crystal & symmetry & system & method & D(E) averaged from about 0.2 eV below to about 0.2 eV above E$_{F}$ [states/eV per atom] \\
\hline
hexagonal AuMg$_{3}$ & P6$_{3}$/mmc & - & r2SCAN+rVV10 & 0.291 \\
tetragonal protactinium dicarbide & I4/mmm & (001)-oriented surface, 12.2 Å thick film & r2SCAN+SOC & 0.888 \\